Simulation summary

* trigonal Ta2W3Mo4 [P-3m1]: DFT-r2SCAN total DOS at the Fermi energy calculated with SOC 0.40 per eV per atom
* orthorhombic Rh3Pd2Ga3 [Immm]: DFT-r2SCAN ε_1 at 633 nm -5.1, imaginary part of the dielectric constant at a wavelength of 633 nm 21
* chalcopyrite-type ZnSiP2: DFT-r2SCAN energy spacing of the two uppermost valence bands 0.06 eV
* orthorhombic Ho3Os [Pnma]: DFT-r2SCAN colour parameter L* 77, a* coordinate in CIELAB color space 0.00, yellowness (b*) 0.00, colour coordinate C* (CIELAB) 0.00
* rhombohedral ordered KBa0.5Sr0.5I3 [R3]: r²SCAN+rVV10 V_zz(Ba) 1.74 ×10²¹ V/m², EFG asymmetry parameter η at the Ba site 0.00, modulus of the barium nuclear quadrupole coupling e²Qq/h 9.92 MHz, highest nuclear quadrupole resonance frequency of barium 4.96 MHz, V_zz(Sr) 0.37 ×10²¹ V/m², EFG asymmetry parameter η at the Sr site 0.00
* orthorhombic MoNiGa [Imma]: DFT-r2SCAN average volume per atom 12.9 Å³ per atom
* GaZrSbO6 [P42nm]: DFT-r2SCAN modulus of the zirconium nuclear quadrupole coupling e²Qq/h 33.3 MHz, highest nuclear quadrupole resonance frequency of zirconium 9.81 MHz, V_zz(Sb) -4.27 ×10²¹ V/m², EFG asymmetry parameter η at the Sb site 0.12, modulus of the antimony nuclear quadrupole coupling e²Qq/h 56.1 MHz, highest nuclear quadrupole resonance frequency of antimony 16.8 MHz
* orthorhombic NaIn2F7 [Cmmm]: r²SCAN + SOC r2SCAN-calculated gap including spin-orbit effects 4.70 eV
* Ir3PtAl4 [P4/mmm]: DFT-r2SCAN closest Ir–Al contact distance 2.59 Å, closest Pt–Al contact distance 2.69 Å
* triclinic BaAs2S4 [P1]: r²SCAN+rVV10 m_e* at 20° from [01−1] 0.71 m_e, m_e* at 20° from [1−1−1] 1.4 m_e, m_e* at 23° from [111] 2.0 m_e
* tetragonal IrZnGa4 [I4/mcm]: DFT-r2SCAN ε_1 at 633 nm -3.7, imaginary part of the dielectric constant at a wavelength of 633 nm 15
* orthorhombic CeAuAl [Pnma]: DFT-r2SCAN average atomic basin volume of cerium from Bader analysis 21.7 Å³, average atomic basin volume of gold from Bader analysis 32.5 Å³, average atomic basin volume of aluminum from Bader analysis 13.1 Å³